First-principles data

MnP-type NiSi (110) twin boundary with S in place of Ni, areal solute density 1.47 atoms/nm² by DFT-r2SCAN (remark: not checked against measurements) → lowest segregation energy relative to the same kind of site in bulk NiSi (negative if bound) -0.59 eV